crystal  system  theory  remark  result
β-Si3N4 (0001) facet functionalized with NH2 at 6.0/nm² and NH at 6.0/nm²  surface N atom (bonded to 2 H and Si, and to In of the adsorbate; donating an H bond to N; level with the adsorbate-free surface's top heavy atom; one of 2 alike) beside the adsorbed product of the step N-InMe2* + NH3 → N-InMe(NH2)* + CH4 (earlier: InMe3 binds at N-H and loses Me as CH4), adsorption density 0.67 nm⁻²  r2SCAN ΔSCF on r2SCAN+rVV10 geometries  its lab check passed, but had no case like this; the product may have lower forms  BE(N 1s) relative to E_vac of the surface prior to adsorption (single-line experimental calibration) 402.73 eV; N 1s relative binding energy (substrate line set to zero) 2.31 eV; N 1s BE shift from the substrate line (initial-state part only) 1.59 eV; final-state (screening) contribution to the N 1s binding energy shift from the substrate line 0.72 eV
amorphous Si2N2O with 1.7 NH2, 3.4 OH and 3.4 NH per nm²  surface N atom (bonded to 2 H, and to C of the adsorbate; accepting an H bond from O; 0.3 Å below the adsorbate-free surface's top heavy atom) beside reacted MeCHO (turned into C2H6NO (with NH2 from the slab, on Si)), adsorption density 0.85 nm⁻²  PBEsol ΔSCF on r2SCAN+rVV10 geometries  its lab check passed, but had no case like this; one small patch, and a learned potential made the glass; the surface is metastable, as it has a lower form; other products may be lower  BE(N 1s) relative to E_vac of the surface prior to adsorption (single-line experimental calibration) 404.13 eV; N 1s relative binding energy (substrate line set to zero) 1.84 eV
amorphous SiO2 bearing 4.1 OH groups per square nanometer  N atom (in a molecule with no bond to the surface; bonded to 2 C and Zr; accepting an H bond from O; one of 4 alike) of intact adsorbed Zr(NEtMe)4, adsorption density 0.69 nm⁻²  HSE06 ΔSCF on r2SCAN+rVV10 geometries  its lab check passed, but had no case like this; one small patch, and a learned potential made the glass; the surface is metastable, as it has a lower form; at best metastable, as a reacted form is lower  BE(N 1s) relative to E_vac of the surface prior to adsorption (single-line experimental calibration) 403.44 eV
gaseous 1-dimethylamino-2-propanol (Hdmap)  N atom (bonded to 3 C), isolated molecular species  HSE06 ΔSCF on r2SCAN+rVV10 geometries  -  binding energy Eb of the nitrogen 1s level with respect to the vacuum level on a scale anchored to one measured peak 405.01 eV; N 1s binding energy shift relative to N bonded to 3 H in gas-phase NH3 -0.51 eV
H-covered Si(100)-p(2×1) with all dimers doubly occupied (one H per dimer Si)  N atom (in C2H6N; bonded to 2 C, and to Si of the surface) of the adsorbed product of the step Si-H* + HfCp(NMe2)3 → Si-NMe2* + HfH(C5H5)(NMe2)2, adsorption density 0.85 nm⁻²  HSE06 ΔSCF on r2SCAN+rVV10 geometries  the product may have lower forms  BE(N 1s) relative to E_vac of the surface prior to adsorption (single-line experimental calibration) 402.83 eV
amorphous HfO2 bearing 6.7 OH groups per square nanometer  N atom (in C8H25N4Sn; bonded to 2 C and Sn; accepting an H bond from O) of reacted Sn(NMe2)4 (turned into C8H25N4Sn (with H from the slab, on Hf and O)), adsorption density 0.84 nm⁻²  r2SCAN ΔSCF on r2SCAN+rVV10 geometries  its lab check passed, but had no case like this; one small patch, and a learned potential made the glass; other products may be lower  BE(N 1s) relative to E_vac of the surface prior to adsorption (single-line experimental calibration) 402.82 eV
bare Al(111)  N atom (in C2H6N; bonded to 2 C, and to Al of the surface) of the adsorbed product of the step Hf(NMe2)4 → Hf(NMe2)3* + NMe2*, coverage 0.91 per nm²  PBEsol ΔSCF on r2SCAN+rVV10 geometries  its lab check passed, but had no case like this; the product may have lower forms  binding energy of the N 1s photoemission line (zero at the Fermi level, calibrated using one measured line) 397.82 eV
Ru(0001) with one hcp-bound O atom per four top-layer Ru atoms (2×2 periodicity)  N atom (bonded to 2 C and Hf, and to Ru of the surface) of intact adsorbed HfCp(NMe2)3, adsorption density 0.99 nm⁻²  PBEsol ΔSCF on r2SCAN+rVV10 geometries  its lab check passed, but had no case like this  binding energy of the N 1s photoemission line (zero at the Fermi level, calibrated using one measured line) 398.22 eV
atomistic model 2 of SiO2 on the (001) surface of silicon  added N atom (bonded to 1 H at 1.01 Å and 2 Si at 1.70 Å; 1.3 Å into the Si from the interface) at a regular Si-Si bond with added NH (charge 0; 1.4 Å into the Si from the interface) in a stack  HSE06 ΔSCF  atoms' shifts narrowly missed their lab check; one small model of the interface  B.E. of the N 1s photoelectron line w.r.t. Ev of Si, after calibration to one measured line 397.03 eV
Si3N4 on Si(111)  mean line of the regular N atoms inside the amorphous Si3N4 in a stack  HSE06 ΔSCF  one small model of the interface  B.E. of the N 1s photoelectron line w.r.t. Ev of Si, after calibration to one measured line 397.21 eV
hydroxylated anatase TiO2(001), with 4.7 terminal OH per nm²  N atom (in C4H12N2Ti; bonded to 2 C and Ti) of the adsorbed product of the step O-H* + O-Ti(NMe2)3* → (O)2Ti(NMe2)2* + HNMe2 (earlier: Ti(NMe2)4 binds at O-H and loses NMe2 as HNMe2), coverage 0.78 per nm²  r2SCAN ΔSCF on r2SCAN+rVV10 geometries  its lab check passed, but had no case like this; the real surface's full reconstruction is left out; the product may have lower forms  BE(N 1s) relative to E_vac of the surface prior to adsorption (single-line experimental calibration) 403.19 eV
TiN(001)/a-HfO2/TiN(001) (+5.2 O/nm²)  N atom (bonded to 5 Ti at 2.05 to 2.18 Å; 3.4 Å from the defect's centre; in the electrode's outer plane) at Mg on Hf's site (3.1 Å into the amorphous HfO2 from the electrode's outer plane) in a stack  PBEsol ΔSCF on r2SCAN geometries  atoms' shifts narrowly missed their lab check; one small model of the interface; the stack has a lower, rebuilt form  nitrogen 1s photoelectron binding energy Eb below the Fermi level, calibrated to one experimental reference line 396.57 eV; N 1s BE shift vs. the mean BE inside the defect-free electrode -0.93 eV; initial-state N 1s CLS vs. the mean electrode-interior line without the defect -0.85 eV; N 1s CLS, final-state part (ref. electrode interior mean, no defect) -0.08 eV
bare AlN(10-10)  surface N atom (bonded to 3 Al, and to Zr of the adsorbate; level with the adsorbate-free surface's top heavy atom; one of 2 alike) beside intact adsorbed ZrCl4, coverage 1.08 per nm²  HSE06 ΔSCF on r2SCAN+rVV10 geometries  its lab check passed, but had no case like this  BE(N 1s) relative to E_vac of the surface prior to adsorption (single-line experimental calibration) 401.49 eV; N 1s relative binding energy (substrate line set to zero) 0.36 eV
nitrided SiO2 on the (0001) and (000-1) faces of 4H-SiC  N atom (bonded to 3 Si at 1.77 to 1.82 Å; 1.0 Å into the 4H-SiC from the interface at the C face (000-1) of 4H-SiC) in a stack  HSE06 ΔSCF  atoms' shifts narrowly missed their lab check; one small model of the interface  XPS binding energy of N 1s with respect to the valence band edge of 4H-SiC, calibrated to a single experimental line 396.30 eV
gaseous N,N'-diisopropylacetamidine (HiPr-amd)  N atom (bonded to 2 C), isolated molecular species  HSE06 ΔSCF on r2SCAN+rVV10 geometries  -  binding energy Eb of the nitrogen 1s level with respect to the vacuum level on a scale anchored to one measured peak 402.77 eV; N 1s binding energy shift relative to N bonded to 3 H in gas-phase NH3 -2.75 eV
bare cubic TaN(100), distorted  -  r2SCAN ΔSCF on r2SCAN+rVV10 geometries  its lab check passed, but had no case like this; the thin slab distorts; the surface is metastable, as it has a lower form  N 1s core-level binding energy of interior atoms in the bulk, relative to EF and calibrated against one experimental line 398.42 eV